Calculated properties

tetragonal Cs2CoCl5F in I4mm by r2SCAN → magnetic moment 0.11 μB/atom
orthorhombic MnCoIrSn in Pmmm by LDA → magnetic moment 1.04 μB/atom